tetragonal BaMnIrAs₂(100) slab in I-4m2, tetragonal, film 3.9 angstroms in thickness / DFT-HSE06 (remark: not the ground state) / net moment: 0.93 μB per atom
B1 zinc(II) oxide, iron atom occupying a zinc lattice site (Fe(Zn)), substitution level 1/16 / DFT-r2SCAN (remark: doubtful: the run may have ended in a false, metastable or unconverged electronic or spin state) / substitution energy: 1.14 eV
CaY3 in P63/mmc / DFT-r2SCAN / density of states within about 0.2 eV of the Fermi level: 2.125 states/eV per atom
Pt2Ag3 in P42/m, (110) surface, 8.9 Å film / DFT-r2SCAN / surface energy: 1.61 J/m²
orthorhombic ordered Mg₀.₅Cd₀.₅Te(100) slab in Pmn2₁, orthorhombic, film 11.4 angstroms in thickness / vdW-DF-cx (remark: doubtful: it includes the strain energy of another functional's geometry) / surface energy: 0.37 J/m²
monoclinic Rh₂CuAl₈ in C2/m, monoclinic, silicon atom occupying an aluminum lattice site (Si(Al)) (13-fold site), substitution level 1/24 / optB88-vdW (remark: doubtful: it includes the strain energy of another functional's geometry) / substitution energy: 0.52 eV
zinc-blende aluminum antimonide, tantalum atom occupying an aluminum lattice site (Ta(Al)), substitution level 1/27 / DFT-HSE06 / substitution energy: 2.91 eV
tetragonal Zr₂AsN in P4/mmm, tetragonal / r²SCAN+D3(BJ)-ATM / calculated band gap: 0.00 eV
Ga4AlAs5 in Imm2, (100) surface, 4.0 Å film / HSE06@PBE / ionization potential: 5.73 eV
trigonal Mg₇In₂(11-20) slab in P-31m, trigonal, film 8.3 angstroms in thickness / PBEsol+D3(BJ) (remark: doubtful: the cells may differ in a second way, such as a distortion that only some of them made, so their differences needn't come from the stated change) / density of states within about 0.2 eV of the Fermi level: 0.360 states/eV per atom
tetragonal Mn₂Pd₇Sn₃ in I4/mmm, tetragonal / r²SCAN+rVV10 / density of states within about 0.4 eV of the Fermi level: 0.391 states/eV per atom / spin polarisation near the Fermi level: -5.95 % / largest spin moment on one atom: 4.261 μB
tetragonal Hf₂CrIn in P4/mmm, tetragonal, neutral oxygen in an interstitial position (Oᵢ), calculated in a cell of 32 atoms / TASK / density of states within about 0.4 eV of the Fermi level: 0.535 states/eV per atom
trigonal Sb₆SeTe₈ in P3m1, trigonal, bismuth atom occupying a tellurium lattice site (Bi(Te)) (site 7 of 8), substitution level 1/32 / rVV10 / calculated gap between filled and empty levels: 0.000 eV
orthorhombic HfZrBi(010) slab in Pnma, orthorhombic, film 7.8 angstroms in thickness / DFT-HSE06 / density of states within about 0.2 eV of the Fermi level: 0.749 states/eV per atom
monoclinic RbCrCl₃ in C2/c, monoclinic / r²SCAN+rVV10 (remark: not the ground state) / largest spin moment on one atom: 3.568 μB
rhombohedral RhMn₃Te₈ in R-3m, rhombohedral, 2D slab, 1L / DFT (LDA) / work function: 5.05 eV
tetragonal Nb₂MoNi(110) slab in P4/mmm, tetragonal, film 9.1 angstroms in thickness / DFT-PBEsol / work function: 4.58 eV
monoclinic ordered HfTe₁.₂₅S₀.₇₅ in Cm, monoclinic / HSE06+D3(BJ) (remark: doubtful: it includes the strain energy of another functional's geometry) / energy of formation: -1.28 eV per atom
monoclinic SrYLuF₈ in C2, monoclinic / DFT (LDA) (remark: doubtful) / hole mass (harmonic mean over directions): 4.130 m_e
monoclinic ZrTaTiWC₄ in Cm, monoclinic / DFT-PBEsol / volume: 10.9 Å³ per atom
orthorhombic Ba₂HgSb₂(100) slab in Cmc2₁, orthorhombic, film 9.7 angstroms in thickness / HSEsol / electron affinity: 2.72 eV
monoclinic CsThS₂F in P2₁/m, monoclinic / DFT-PBEsol / calculated smallest direct gap: 2.911 eV
trigonal HfRhP in P31m, trigonal, neutral phosphorus monovacancy (V(P)) (next to 3 Hf and 6 Rh), calculated in a cell of 27 atoms / DFT-HSE06 / density of states within about 0.4 eV of the Fermi level: 0.300 states/eV per atom
tetragonal pentatitanium trisilicide in I4/mcm, tetragonal, neutral carbon in an interstitial position (Cᵢ), calculated in a cell of 32 atoms / DFT (LDA) / density of states within about 0.4 eV of the Fermi level: 0.970 states/eV per atom